Calculated properties

Compound; Space group; Case; Functional; Ionization potential (IP) [eV]
tetragonal SiHfO4(100); P4/nbm, no. 125; 10.1 Å film; revPBE; 7.3
SiGe2N4; P21/m; (010) surface, 7.6 Å film; PBE0@PBE; 7.1